C2N2Te3 [Pnma], at 1 GPa | r2SCAN+rVV10 | cell volume per atom: 23.7 Å^3/atom
Nb8Al [I4/mmm] | DFT (r2SCAN) | average DOS within approximately ±0.2 eV of the Fermi level: 1.025 states/eV per atom
RuFe2ZnC [P4/mmm], +3.6% uniaxial strain parallel to [001] | DFT (r2SCAN) | average DOS within approximately ±0.2 eV of the Fermi level: 0.664 states/eV per atom | spin polarization around the Fermi energy: -45.15 % | highest spin moment of any atom: 2.353 μB
In4NAs2Sb [R3m], -2% uniaxial strain parallel to [0001] | DFT (r2SCAN) | average strain perpendicular to the loading direction: 0.608 %
Hf2O3 [C2/m] | DFT (PBEsol) | Debye temperature derived from elastic moduli: 380.5 K
Sc5CuSe6S2 [R3m] | PET-MAD-S 1.6 (machine-learned potential) | cell volume per atom: 23.5 Å^3/atom
Ni3Te4 [R-3m] | r2SCAN+rVV10 | E_form: -0.19 eV/atom
Mo2NbW5 [Cmmm] | DFT (PBEsol) | lowest zone-center optical phonon frequency (negative if imaginary): 122.4 cm^-1